Calculations on a (110)-oriented film of AlPd (thickness ≈ 10 Å, In substituted for the outermost Al) with rMS-RPBEl (remark: doubtful) yield a density of states within about 0.2 eV of the Fermi level of 0.426 states/eV per atom.
With SOGGA, we obtain for Tl substituting for Zn in InGaZnO4 [R3m] (1 in 4) a substitution energy of 2.52 eV.
With DFT-PBEsol, we obtain for SnZrCa2P4 [P2/m] a density of states within about 0.4 eV of the Fermi level of 0.299 states/eV per atom.
Calculations on a neutral Ba vacancy (8-fold site) in Ba2SiS4 [P21/m] (28-atom cell) with r2SCAN+rVV10 yield a net spin moment of the cell of 2 μB and a largest spin moment on one atom of 0.188 μB.